According to GGA-PBEsol, B2 FeCo (+2.4% biaxial strain in the (110) plane) has a softest optical mode frequency at q = 0 (negative if unstable) of 224.7 cm⁻¹.
According to MACE-MPA-0 (machine-learned potential), Ni2Nb (space group #63) (remark: without LO-TO splitting) has a top zone-centre optical mode of 226 cm⁻¹.
At the r²SCAN level, WSc6O12 (space group #148) shows a crystallographic density Dx of 4.982 g/cm^3, an average nearest-neighbour interatomic distance of 1.993 angstrom, an a-axis length of 9.241 angstrom, a lattice constant c of 8.728 angstrom and a mean Sc-site bond distance (CN = 6) of 2.128 angstrom. Experimentally, it has a = 9.21, c = 8.73 Å.
At the TPSS level, TiGeSi (space group #44) shows a density of states within about 0.2 eV of the Fermi energy of 0.486 states/eV per atom and a mean Fermi speed of 5.955 10⁵ m/s.
At the TM level, Cs2PuBr6 (space group P-3m1) shows a net magnetization of 0.44 μB per atom.
According to r²SCAN, B19 IrW (-0.75% biaxial strain in the (100) plane) has a first-shell Ir bond distance (max.) of 2.808 angstrom and a strain component in the direction normal to (100) of 0.463 %.
At the PET-OMAD-S (machine-learned potential) level, In2ScTe2S2 (space group #8) shows a ΔEf of -0.76 eV per atom.
According to DFT-LDA, SnNiPd2 (space group #225) has a mean atomic volume of 14.5 A^3/atom.
At the SevenNet-l3i5 (machine-learned potential) level, CoIrGe2 (space group Pmc21) shows a softest optical mode frequency at q = 0 (negative if unstable) of 85.47 cm⁻¹.
At the GGA-PBEsol level, AuV2Ti2 (space group #139) shows an ab-plane ρ × λ of 8.054 10⁻¹⁶ Ω m², a bulk resistivity × MFP, c direction of 16.48 10⁻¹⁶ Ω m², a Poisson's ratio (Voigt–Reuss–Hill average) of 0.371, a longitudinal sound speed in the polycrystalline material of 5.084 km/s, a polycrystalline transverse sound velocity of 2.299 km/s and a Debye temperature from elastic constants of 313.4 K.
According to r²SCAN, Ru2SrS4O2 (space group #5) (-2% biaxial strain in the (001) plane) has a first-shell Sr bond distance (max.) of 2.486 angstrom and a strain component in the direction normal to (001) of 2.505 %.
At the GGA-PBEsol level, InMgRbBr6 (space group #149) shows a bulk modulus B of 14 GPa.